| Crystal | Symmetry | System | Method | Lowest q = 0 optical phonon frequency ν_opt (minus sign if imaginary) [1/cm] |
|---|---|---|---|---|
| PtRh3Mo4 | Fmm2 | - | SevenNet-l3i5 (machine-learned potential) | 45.44 |
| orthorhombic chromium monoboride | - | applied [001]–[010] shear of +2.25% | r²SCAN | 287.1 |
| Cs2KBP2 | I4/mmm | - | r²SCAN | -58.84 |
| B1 gallium(III) nitride | - | ε_biax = +4.5% in the (110) plane | HSE | -158.6 |